compound & symmetry & system & theory & remark & result \\
\hline
Sr$_{3}$CoRuO$_{6}$ & R$\bar{3}$c & Fe substitutional on Ru, 1 in every 4 substituted & r2SCAN & doubtful: the run may have ended in a false, metastable or unconverged electronic or spin state & theoretical E$_{gap}$ (HOMO-LUMO) 0.000 eV \\
Cs$_{6}$OTe$_{2}$ & Fm$\bar{3}$m & As substitutional on Te, 25% As-doped & LDA & - & total spin moment per cell 1 Bohr magnetons \\
YZr$_{5}$N$_{6}$ & C2/m & neutral Zr-site vacancy (site 2 of 3), 36 atoms/cell & r2SCAN & - & N(E) within ~0.4 eV of E$_{F}$ 0.248 states/eV per atom \\
SnGe$_{3}$RuP$_{4}$ & P1 & - & r2SCAN & - & electron band mass 0.23 m_0 \\
MgSc$_{2}$N & P6$_{3}$/mmc & - & PET-OMat-S (machine-learned potential) & - & bulk modulus K 74 GPa \\
AgCuIn$_{4}$ & Cccm & neutral In-site vacancy (site 2 of 2), 36 atoms/cell & SOGGA & - & N(E) within ~0.4 eV of E$_{F}$ 0.360 states/eV per atom \\
YFeF$_{6}$(110) surface & Fm$\bar{3}$m & 8.7-Å-thick slab & PBEsol & - & vacuum work function 6.1 eV \\
RbMgRhCl$_{6}$(11$\bar{2}$0) surface & P312 & 6.2-Å-thick slab & HISS & - & theoretical band gap 3.4 eV \\
Cd3Mg3Se5Te & Cm & - & MS0 & doubtful: it includes the strain energy of another functional's geometry & enthalpy of formation -0.9 eV/atom \\
Si$_{2}$C$_{3}$ & Cm & neutral C-site vacancy (site 2 of 6), silicon-rich, 50 atoms/cell & r2SCAN & - & E$_{form}$ 3.7 eV \\
Hf$_{3}$Ti$_{2}$In$_{3}$(11$\bar{2}$0) surface & P6$_{3}$/mcm & 8.2-Å-thick slab & HSE06 & - & N(E) within ~0.2 eV of E$_{F}$ 0.946 states/eV per atom \\
Ta2W2S3Se5 & P3m1 & neutral W vacancy (site 2 of 2), 48-atom cell, from the pure elements & LDA & doubtful: it includes the strain energy of another functional's geometry & E$_{form}$ 5.4 eV \\